MgSeO3 (Pnma) / r²SCAN / mean on site force constant (Mg): 125 N/m / mean on site force constant (Se): 544 N/m / mean on site force constant (O): 223 N/m
ErSeI (Pmmn) / r2SCAN+rVV10 / mean on site force constant (Er): 125 N/m / mean on site force constant (Se): 108 N/m / mean on site force constant (I): 59 N/m
Rb2LiVO4 (Cmc21) / r²SCAN / mean on site force constant (Rb): 37 N/m / mean on site force constant (Li): 87 N/m / mean on site force constant (V): 834 N/m / mean on site force constant (O): 224 N/m
In<sub>2</sub>GaVO<sub>6</sub> (R3) / r2SCAN+U / mean on site force constant (In): 264 N/m / mean on site force constant (Ga): 243 N/m / mean on site force constant (V): 294 N/m / mean on site force constant (O): 198 N/m